Simulation summary

ZrPdAuTl (F-43m) by OFR2 -> V/N 19 Å³/atom